Computed values

amorphous AlF3, reaction Al(NMe2)* + F* + HNMe2(g) → Al(NMe2)2* + HF(g) at a top Al atom (originally bonded to 5 F), 1.39 nm² cell | ωB97M-V//r2SCAN+rVV10 (remark: not checked against measurements; one site of one small amorphous model) | reaction energy of the ligand's uptake 0.62 eV
InF₃(011̄2) slab, reaction In(CH3)2* + F* + CH4(g) → In(CH3)3* + HF(g) at a top In atom (originally bonded to 6 F), periodic surface cell, 1.17 nm² in area | r2SCAN+rVV10 (remark: not checked against measurements; a state may be metastable) | reaction energy of the ligand's uptake 2.34 eV
fluorine-terminated bixbyite-type In₂O₃(111) with a F surface density of 3.4 nm⁻², reaction In* + F* + HCOOH(g) → In(HCOO)* + HF(g) at a top In atom (originally bonded to 3 O and 3 F), periodic surface cell, 1.78 nm² in area | RPBE//r2SCAN+rVV10 (remark: not checked against measurements; a state may be metastable) | reaction energy of the ligand's uptake 0.48 eV
fluorinated β-Ga2O3(010), with 11.6 F per nm², reaction Ga(OiPr)2* + F* + iPrOH(g) → Ga(OiPr)3* + HF(g) at a top Ga atom (originally bonded to 3 F and 2 O), 1.37 nm² cell | RPBE//r2SCAN+rVV10 (remark: not checked against measurements; a state may be metastable; the surface is metastable, as it has a lower form) | reaction energy of the ligand's uptake 1.23 eV
fluorinated bixbyite Y2O3(111), with 3.1 F per nm², reaction Y* + F* + Hhfac(g) → Y(hfac)* + HF(g) at a top Y atom (originally bonded to 3 O and 3 F), 1.94 nm² cell | ωB97M-V//r2SCAN+rVV10 (remark: not checked against measurements; a state may be metastable) | reaction energy of the ligand's uptake 0.06 eV
GaF3(01-12) with one added GaF3 unit, reaction GaCl2* + F* + SiCl4(g) → GaCl3* + SiFCl3(g) at the added Ga atom (originally bonded to 6 F), 2.01 nm² cell | r2SCAN+rVV10 (remark: not checked against measurements) | reaction energy of the ligand's uptake -0.56 eV
amorphous HfO2 with 6.7 F per nm², reaction HfI2* + F* + HI(g) → HfI3* + HF(g) at a top Hf atom (originally bonded to 5 F and 1 O), 1.19 nm² cell | rev-vdW-DF2//r2SCAN+rVV10 (remark: not checked against measurements; a state may be metastable; one patch of a glass that a learned potential made; the surface is metastable, as it has a lower form) | reaction energy of the ligand's uptake 0.52 eV
HfF4(100), reaction Hf* + F* + Hhfac(g) → Hf(hfac)* + HF(g) at a top Hf atom (originally bonded to 6 F), 1.52 nm² cell | HSE06-D3(BJ)//r2SCAN+rVV10 (remark: not checked against measurements) | reaction energy of the ligand's uptake -0.67 eV
bare (110) surface of rutile TiO₂, reaction Ti(acac)* + Hacac(g) → Ti(acac)2* + H* (on O) at a top Ti atom (originally bonded to 5 O), periodic surface cell, 1.15 nm² in area | HSE06-D3(BJ)//r2SCAN+rVV10 (remark: not checked against measurements; a state may be metastable; crowded by its periodic images; sensitive to the slab's thickness) | reaction energy of the ligand's uptake -0.30 eV
α-PdCl₂(110), reaction Pd* + PMe3(g) → Pd(PMe3)* at a top Pd atom (originally bonded to 4 Cl), periodic surface cell, 1.55 nm² in area | r2SCAN+rVV10 (remark: not checked against measurements) | reaction energy of the ligand's uptake -1.53 eV
Co(0001) with an adatom, reaction Co(Me2amd)* + H(Me2amd)(g) → Co(Me2amd)2* + 0.5 H2(g) (Me2amd = N,N'-dimethylacetamidinate) at the added Co atom (originally bonded to 3 Co), 1.31 nm² cell | rev-vdW-DF2//r2SCAN+rVV10 (remark: not checked against measurements; a state may be metastable) | reaction energy of the ligand's uptake -1.76 eV
bare m-ZrO₂(1̄11) surface, reaction Zr(tfac)* + Htfac(g) → Zr(tfac)2* + H* (on O) (tfac = trifluoroacetylacetonate) at a top Zr atom (originally bonded to 6 O), periodic surface cell, 1.33 nm² in area | rev-vdW-DF2//r2SCAN+rVV10 (remark: not checked against measurements; a state may be metastable; crowded by its periodic images) | reaction energy of the ligand's uptake -1.67 eV
amorphous Al₂O₃ at zero adsorbate coverage, reaction AlCl3* + TMEDA(g) → AlCl3(TMEDA)* (TMEDA = tetramethylethylenediamine) at a top Al atom (originally bonded to 3 O), periodic surface cell, 1.11 nm² in area | HSE06-D3(BJ)//r2SCAN+rVV10 (remark: not checked against measurements; a state may be metastable; one patch of a glass that a learned potential made) | reaction energy of the ligand's uptake -1.06 eV
fluorine-passivated wurtzite ZnO(101̄0) with 11.9 fluorine atoms per nm², reaction Zn(Me2amd)* + F* + H(Me2amd)(g) → Zn(Me2amd)2* + HF(g) (Me2amd = N,N'-dimethylacetamidinate) at a top Zn atom (originally bonded to 4 F and 1 O), periodic surface cell, 1.34 nm² in area | HSE06-D3(BJ)//r2SCAN+rVV10 (remark: not checked against measurements; the surface is metastable, as it has a lower form) | reaction energy of the ligand's uptake -0.43 eV
CoCl2(10-14), reaction Co(acac)* + Cl* + Hacac(g) → Co(acac)2* + HCl(g) at a top Co atom (originally bonded to 5 Cl), 1.49 nm² cell | HSE06-D3(BJ)//r2SCAN+rVV10 (remark: not checked against measurements) | reaction energy of the ligand's uptake 0.35 eV
ZnF2(110), reaction ZnI* + F* + SiI4(g) → ZnI2* + SiFI3(g) at a top Zn atom (originally bonded to 5 F), 1.65 nm² cell | rev-vdW-DF2//r2SCAN+rVV10 (remark: not checked against measurements; a state may be metastable) | reaction energy of the ligand's uptake -0.66 eV